Computed values

According to r2SCAN with HSE06's shift, non-crystalline Zn₀.₅₃Sn₀.₂₅Ga₀.₁₅In₀.₀₇O₁.₃₆ (remark: a learned potential made the glass) has a refractive index at 633 nm of 2.054. At the r2SCAN with HSE06's shift level, non-crystalline Ga₀.₃₉In₀.₃₄Sn₀.₂₇O₁.₆₄ (remark: a learned potential made the glass) shows a refractive index at 633 nm of 2.038. At the r2SCAN with HSE06's shift level, glassy 48.3SnO₂·36.8ZnO·14.9In₂O₃ (remark: a learned potential made the glass) shows a refractive index at 633 nm of 2.085. According to r2SCAN with HSE06's shift, non-crystalline In₀.₇₉Hf₀.₂₁O₁.₆₀₅ (remark: a learned potential made the glass) has a refractive index at 633 nm of 2.089. At the r2SCAN with HSE06's shift level, non-crystalline Zn₀.₄In₀.₃₁Sn₀.₂₉O₁.₄₅ (remark: a learned potential made the glass) shows a refractive index at 633 nm of 2.112. At the r2SCAN with HSE06's shift level, non-crystalline Si-H (12 at.% H, balance Si, ρ = 2.144 g/cm³) (remark: a learned potential made the glass; this method failed a lab check: refractive index) shows a refractive index at 633 nm of 4.060. At the r2SCAN with HSE06's shift level, amorphous Sn78Zn15Ga7 oxide (remark: a learned potential made the glass) shows a refractive index at 633 nm of 2.069. According to r2SCAN with HSE06's shift, non-crystalline Si-C-H-N (24 at.% C, 13 at.% H and 12 at.% N, balance Si, ρ = 2.488 g/cm³) (remark: a learned potential made the glass; this method failed a lab check: refractive index) has a refractive index at 633 nm of 2.906. According to r2SCAN with HSE06's shift, non-crystalline Sn₀.₅₆Zn₀.₃₁Mg₀.₁₃O₁.₅₆ (remark: a learned potential made the glass) has a refractive index at 633 nm of 2.034. At the r2SCAN with HSE06's shift level, non-crystalline Sn₀.₃Ga₀.₂₉In₀.₂₉Zn₀.₁₂O₁.₅₉ (remark: a learned potential made the glass) shows a refractive index at 633 nm of 2.052. According to r2SCAN with HSE06's shift, non-crystalline In₀.₅Ga₀.₃Ge₀.₂O₁.₆ (remark: a learned potential made the glass) has a refractive index at 633 nm of 1.986. According to r2SCAN with HSE06's shift, non-crystalline Si₀.₆₇P₀.₂₆La₀.₀₇O₂.₀₉₅ (remark: a learned potential made the glass) has a refractive index at 633 nm of 1.525.